| Formula | Space group | Functional | Result |
|---|---|---|---|
| BaCuP2O7 | P-1, triclinic | DFT (r2SCAN) | rms displacement at 298 K (P, a) 0.072 Å; rms displacement at 298 K (P, b) 0.092 Å; rms displacement at 298 K (P, c) 0.073 Å; rms displacement at 298 K (O, a) 0.098 Å; rms displacement at 298 K (O, b) 0.116 Å; rms displacement at 298 K (O, c) 0.093 Å |
| trirutile CoSb2O6 | - | r2SCAN+U | rms displacement at 298 K (Co, c) 0.054 Å; rms displacement at 298 K (Co, perpendicular to c) 0.068 Å; rms displacement at 298 K (Sb, c) 0.046 Å; rms displacement at 298 K (Sb, perpendicular to c) 0.053 Å; rms displacement at 298 K (O, c) 0.063 Å; rms displacement at 298 K (O, perpendicular to c) 0.078 Å |
| ZrMoGe | Pnma, orthorhombic | DFT (r2SCAN) | rms displacement at 298 K (Zr, a) 0.062 Å; rms displacement at 298 K (Zr, b) 0.060 Å; rms displacement at 298 K (Zr, c) 0.062 Å; rms displacement at 298 K (Mo, a) 0.057 Å; rms displacement at 298 K (Mo, b) 0.062 Å; rms displacement at 298 K (Mo, c) 0.053 Å |
| MgCd3Te4 | I-42m, tetragonal | r2SCAN+rVV10 | rms displacement at 298 K (Mg, c) 0.144 Å; rms displacement at 298 K (Mg, perpendicular to c) 0.145 Å; rms displacement at 298 K (Cd, c) 0.153 Å; rms displacement at 298 K (Cd, perpendicular to c) 0.154 Å; rms displacement at 298 K (Te, c) 0.131 Å; rms displacement at 298 K (Te, perpendicular to c) 0.133 Å |
| double perovskite La2NiMnO6 | P2_1/c, monoclinic | r2SCAN+U | rms displacement at 298 K (Mn, a) 0.054 Å; rms displacement at 298 K (Mn, b) 0.054 Å; rms displacement at 298 K (Mn, c) 0.055 Å; rms displacement at 298 K (O, a) 0.081 Å; rms displacement at 298 K (O, b) 0.086 Å; rms displacement at 298 K (O, c) 0.082 Å |
| SrCaGa2N2 | P4mm, tetragonal | DFT (r2SCAN) | rms displacement at 298 K (N, c) 0.077 Å; rms displacement at 298 K (N, perpendicular to c) 0.096 Å |
| K2NaInAs2 | Ibam | r2SCAN+rVV10 | rms displacement at 298 K (K, a) 0.157 Å; rms displacement at 298 K (K, b) 0.145 Å; rms displacement at 298 K (K, c) 0.173 Å; rms displacement at 298 K (Na, a) 0.123 Å; rms displacement at 298 K (Na, b) 0.153 Å; rms displacement at 298 K (Na, c) 0.133 Å |
| Y3AgO6 | P-1, triclinic | DFT (r2SCAN) | rms displacement at 298 K (Ag, a) 0.071 Å; rms displacement at 298 K (Ag, b) 0.056 Å; rms displacement at 298 K (Ag, c) 0.059 Å; rms displacement at 298 K (Y, a) 0.062 Å; rms displacement at 298 K (Y, b) 0.070 Å; rms displacement at 298 K (Y, c) 0.077 Å |
| CuSO4 | P2_1/m, monoclinic | r2SCAN+rVV10 | rms displacement at 298 K (O, a) 0.128 Å; rms displacement at 298 K (O, b) 0.136 Å; rms displacement at 298 K (O, c) 0.131 Å |
| Ti6CN | P-31c, trigonal | DFT (r2SCAN) | rms displacement at 298 K (Ti, c) 0.071 Å; rms displacement at 298 K (Ti, perpendicular to c) 0.073 Å; rms displacement at 298 K (C, c) 0.068 Å; rms displacement at 298 K (C, perpendicular to c) 0.080 Å; rms displacement at 298 K (N, c) 0.067 Å; rms displacement at 298 K (N, perpendicular to c) 0.075 Å |
| BiPdSbO6 | P312, trigonal | DFT (r2SCAN) | rms displacement at 298 K (Bi, c) 0.075 Å; rms displacement at 298 K (Bi, perpendicular to c) 0.078 Å; rms displacement at 298 K (Pd, c) 0.068 Å; rms displacement at 298 K (Pd, perpendicular to c) 0.056 Å; rms displacement at 298 K (Sb, c) 0.071 Å; rms displacement at 298 K (Sb, perpendicular to c) 0.058 Å |
| MoRu3 | Pmm2, orthorhombic | DFT (r2SCAN) | rms displacement at 298 K (Mo, a) 0.055 Å; rms displacement at 298 K (Mo, b) 0.060 Å; rms displacement at 298 K (Mo, c) 0.054 Å; rms displacement at 298 K (Ru, a) 0.054 Å; rms displacement at 298 K (Ru, b) 0.056 Å; rms displacement at 298 K (Ru, c) 0.052 Å |
| Mg3CdO4 | Cmmm | DFT (r2SCAN) | rms displacement at 298 K (O, a) 0.071 Å; rms displacement at 298 K (O, b) 0.072 Å; rms displacement at 298 K (O, c) 0.071 Å |
| NiGeSe3 | C2/m, monoclinic | r2SCAN+rVV10 | rms displacement at 298 K (Ni, a) 0.135 Å; rms displacement at 298 K (Ni, b) 0.087 Å; rms displacement at 298 K (Ni, c) 0.118 Å; rms displacement at 298 K (Ge, a) 0.136 Å; rms displacement at 298 K (Ge, b) 0.091 Å; rms displacement at 298 K (Ge, c) 0.124 Å |
| BaCaP4O12 | P21/c | DFT (r2SCAN) | rms displacement at 298 K (Ba, a) 0.088 Å; rms displacement at 298 K (Ba, b) 0.106 Å; rms displacement at 298 K (Ba, c) 0.101 Å; rms displacement at 298 K (Ca, a) 0.085 Å; rms displacement at 298 K (Ca, b) 0.106 Å; rms displacement at 298 K (Ca, c) 0.093 Å |
| CuHg2BSe4 | I-4, tetragonal | DFT (r2SCAN) | rms displacement at 298 K (Cu, c) 0.135 Å; rms displacement at 298 K (Cu, perpendicular to c) 0.134 Å; rms displacement at 298 K (Hg, c) 0.176 Å; rms displacement at 298 K (Hg, perpendicular to c) 0.156 Å; rms displacement at 298 K (B, c) 0.101 Å; rms displacement at 298 K (B, perpendicular to c) 0.096 Å |